Formula; Space group; Case; Theory; Remark; Result
GaP; F-43m; coherent twin boundary on (111), a rotation twin, under 2% compressive biaxial strain in the plane; r2SCAN; -; "expansion normal to the fault plane 0.011 Å; electron potential energy discontinuity at the fault, positive if higher on the cation-face side -0.011 eV"
H_i in a-Ga2O3; -; in charge state -1, bonded as H–O(Ga)2 with O–Ga distances 1.92, 1.96 Å, next O 1.86 Å from H; r2SCAN; "a learned potential made the glass; this method's wavenumbers just missed their lab check"; "O-H stretching frequency in the harmonic approximation 3488 1/cm; O–H distance 0.978 Å; H Bader charge 0.64 e"
methylated amorphous SiO2 with 2.8 Si-CH3/nm² and 1.4 OH/nm² (model of SiOCH); -; "tricarbonyl(trimethylenemethane)ruthenium adsorbed on a full inhibitor layer of (dimethylamino)trimethylsilane (bound by SiMe3(NMe2) + H* → SiC3H9* + C2H7N; 0.7 per nm²), 1.45 nm² periodic slab model"; transition-state theory on r²SCAN+rVV10; "not checked against measurements; one patch of a glass that a learned potential made; the slab may have a lower form; with estimated vibrations"; log10(k_des/s⁻¹) for molecular desorption at 150 °C 12.4
gas-phase reaction HfEt(OMe)3 → HfH(OMe)3 + C2H4; -; -; ωB97M-V//PBE0-D3(BJ); not checked against measurements; "ΔH_rxn at 298 K 114.4 kJ/mol; reaction free energy at 298 K and 1 bar 72 kJ/mol; reaction free energy at 500 K and 1 bar 42 kJ/mol; reaction free energy at 700 K and 1 bar 11 kJ/mol"